Ni2FePt (P4/mmm) / EAM (force field) / formation energy referenced to the P4/mmm phases of NiFe and NiPt -83.97 meV/atom